First-principles data

Calculations on N_O with added H near the a-HfO₂/a-InGaZn₄O₇ interface (6.7 Å into the amorphous InGaZn4O7 from interface 1) with TASK (remark: one site in one model; the glass itself may hold the carrier; the passivant doesn't stay bonded at the defect; includes a wider rearrangement of the stack; an unsure charge correction; its depth differs with its charge; the same calculation in HSE06 missed its lab check) yield an ε(+6/0) − E_VBM, a-InGaZn₄O₇ of 0.80 eV.

Calculations on O interstitial near the amorphous Al₂O₃/amorphous InGaZn₄O₇ interface (6.7 Å into the amorphous InGaZn4O7 from interface 1, bonded to 2 O at charge +2, bonded to 1 Ga + 1 In + 2 Zn at charge -2) with HISS (remark: one site in one model; the same calculation in HSE06 missed its lab check) yield an ε(+2/0) − E_VBM, a-InGaZn₄O₇ of 1.25 eV and an ε(0/-2) − E_VBM, a-InGaZn₄O₇ of 2.05 eV.